Ba2MnCmO6 (Fm-3m)
functional: r2SCAN+U
DOS(EF) (with SOC): 0.27 per eV per atom

InIr2B2 (I4/mmm)
functional: DFT (r2SCAN)
DOS(EF) (with SOC): 0.39 per eV per atom

Fe2NiIr (I4/mmm)
functional: DFT (r2SCAN)
DOS(EF) (with SOC): 0.60 per eV per atom
cohesive energy including spin-orbit coupling: 5.15 eV/atom

Zn3AuPt2 (P4/mmm)
functional: DFT (r2SCAN)
DOS(EF) (with SOC): 0.26 per eV per atom